Calculated properties

Within WC, ZnSnCl6 (zinc tin chloride) in R-3 is found to have an effective mass of electrons of 0.51 m_e.
Ti5NbC2N2 in C2 was studied in DFT (r2SCAN), where its DOS within ~0.2 eV of E_F equals 0.581 states/eV per atom.